Simulation summary

At the PBEsol level, ordered Cd0.5Hg0.5S0.5Te0.5 (P4/mmm, #123) (at the lattice parameters of GeHgSTe) shows a mean distance to the nearest neighbour of 2.829 Å and a mean distance from the Cd site to its 6 nearest neighbours of 2.871 Å.

Experimentally, GaSb (F-43m) has a = 6.095 Å (zincblende). At the r²SCAN level, zinc-blende GaSb (F-43m) shows a mean distance to the nearest neighbour of 2.657 Å, a lattice constant a of 6.137 Å and a mean distance from the Sb site to its 4 nearest neighbours of 2.657 Å.

According to PBEsol, Al8BC5 (R-3m, #166) (+1.6% strain along [0001], no Poisson relaxation) has a mean distance to the nearest neighbour of 1.997 Å, a shortest distance from C to its first shell of neighbours of 1.942 Å and a longest distance from C to its first shell of neighbours of 2.225 Å.

At the PBEsol level, the cadmium mercury zinc oxide CdHg2Zn3O6 (Cm, #8) (under biaxial strain of +3% in the (100) plane, other dimensions fixed) shows a mean distance to the nearest neighbour of 2.072 Å, a shortest distance from Cd to its first shell of neighbours of 2.191 Å and a longest distance from Cd to its first shell of neighbours of 2.239 Å.

At the PBE level, Mn2Fe3PdNi4 (P4mm) (+1.5% uniaxial strain along [110], other dimensions held) shows a mean distance to the nearest neighbour of 2.535 Å, a shortest distance from Fe to its first shell of neighbours of 2.510 Å and a longest distance from Fe to its first shell of neighbours of 2.702 Å.

At the PBEsol level, ordered Ba0.5Sr0.5HfO3 (Fm-3m, #225) (under biaxial strain of +3% in the (001) plane, other dimensions fixed) shows a mean distance to the nearest neighbour of 2.272 Å, a shortest distance from Sr to its first shell of neighbours of 2.968 Å and a longest distance from Sr to its first shell of neighbours of 3.011 Å.

According to PBEsol, CSi7 (P-43m, #215) (under biaxial strain of +1.6% in the (111) plane, other dimensions fixed) has a mean distance to the nearest neighbour of 2.141 Å, a shortest distance from Si to its first shell of neighbours of 2.014 Å and a longest distance from Si to its first shell of neighbours of 2.353 Å.

At the PBE+D3(BJ) level, ordered W0.5Mo0.5S1.5Te0.5 (P3m1, #156) (under biaxial strain of +3% in the (0001) plane, other dimensions fixed) shows a mean distance to the nearest neighbour of 2.483 Å, a shortest distance from Mo to its first shell of neighbours of 2.421 Å and a longest distance from Mo to its first shell of neighbours of 2.712 Å.

According to PBEsol, ordered MoGe0.5Si1.5 (Amm2, #38) (at the lattice parameters of Ta2GeSi3) has a mean distance to the nearest neighbour of 2.656 Å and a mean distance from the Mo site to its 10 nearest neighbours of 2.698 Å.

According to PBEsol, a sheet of TiBr3 has a mean distance to the nearest neighbour of 2.551 Å, a height between the outermost atoms of 2.988 Å, a lattice constant a of 6.267 Å and a mean distance from the Ti site to its 6 nearest neighbours of 2.551 Å.

According to PBEsol, a sheet of TiSSe (on the lattice of MoSSe) has a mean distance to the nearest neighbour of 2.423 Å, a height between the outermost atoms of 3.218 Å and a mean distance from the Ti site to its 6 nearest neighbours of 2.453 Å.

According to PBE, CN3Ti4 (P4/mmm, #123) (+2% strain along [001], no Poisson relaxation) has a mean distance to the nearest neighbour of 2.134 Å, a shortest distance from N to its first shell of neighbours of 2.134 Å and a longest distance from N to its first shell of neighbours of 2.207 Å.

At the PBEsol level, the lanthanum chromium germanide LaCrGe2 (Cmcm, #63) (shear strain of +1.12% between the [100] and [001] directions) shows a mean distance to the nearest neighbour of 2.662 Å, a shortest distance from Cr to its first shell of neighbours of 2.448 Å and a longest distance from Cr to its first shell of neighbours of 2.480 Å.

According to PBEsol, In2GaAlO6 (Cm) (+2% biaxial strain in the (001) plane, other dimensions held) has a mean distance to the nearest neighbour of 1.959 Å, a shortest distance from In to its first shell of neighbours of 2.019 Å and a longest distance from In to its first shell of neighbours of 2.312 Å.

At the PBE level, the scandium niobium selenide ScNbSe3 (R-3, #148) (at the lattice parameters of ScNbTe3) shows a mean distance to the nearest neighbour of 2.680 Å and a mean distance from the Se site to its 4 nearest neighbours of 2.781 Å.

At the PBEsol level, rutile-type IrO2 (under biaxial strain of +1.5% in the (001) plane, other dimensions fixed) shows a mean distance to the nearest neighbour of 1.983 Å, a shortest distance from Ir to its first shell of neighbours of 1.983 Å and a longest distance from Ir to its first shell of neighbours of 2.008 Å.

According to PBEsol, Ge2SbScTe2 (P4mm, #99) (under biaxial strain of +1% in the (001) plane, other dimensions fixed) has a mean distance to the nearest neighbour of 2.915 Å, a shortest distance from Ge to its first shell of neighbours of 2.795 Å and a longest distance from Ge to its first shell of neighbours of 2.959 Å.

At the rVV10 level, ordered Sn0.125Ge0.875S0.125Se0.875 (Pm, #6) (+1.5% strain along [001], no Poisson relaxation) shows a mean distance to the nearest neighbour of 2.611 Å, a shortest distance from Se to its first shell of neighbours of 2.608 Å and a longest distance from Se to its first shell of neighbours of 2.842 Å.

At the PBE level, double perovskite AgCl6Cs2Sb (Fm-3m, #225) (-3% strain along [001], no Poisson relaxation) shows a mean distance to the nearest neighbour of 2.871 Å, a shortest distance from Sb to its first shell of neighbours of 2.647 Å and a longest distance from Sb to its first shell of neighbours of 2.668 Å.

According to PBEsol, a 2D sheet of ordered AlTe0.5Se0.5 has a mean distance to the nearest neighbour of 2.550 Å, a height between the outermost atoms of 5.030 Å, a lattice constant a of 3.894 Å and a mean distance from the Al site to its 4 nearest neighbours of 2.566 Å.

At the PBE+D3(BJ) level, Se (P3121) (+3% shear strain between [11-20] and [1-100]) shows a mean distance to the nearest neighbour of 2.441 Å, a shortest distance from Se to its first shell of neighbours of 2.439 Å and a longest distance from Se to its first shell of neighbours of 2.449 Å.

At the r²SCAN level, the cesium copper sulfide CsCu4S3 (P4/mmm, #123) (at the lattice parameters of RbCu4S3) shows a mean distance to the nearest neighbour of 2.447 Å and a mean distance from the Cs site to its 20 nearest neighbours of 3.708 Å.

At the PBE level, ordered Rb0.5Na0.5HO (Pm, #6) (under biaxial strain of +3% in the (001) plane, other dimensions fixed) shows a mean distance to the nearest neighbour of 1.511 Å and a shortest distance from Rb to its first shell of neighbours of 2.999 Å.

At the PBE level, MgZn3O4 (Pm) (+3% shear strain between [100] and [001]) shows a mean distance to the nearest neighbour of 1.993 Å, a shortest distance from O to its first shell of neighbours of 1.978 Å and a longest distance from O to its first shell of neighbours of 2.018 Å.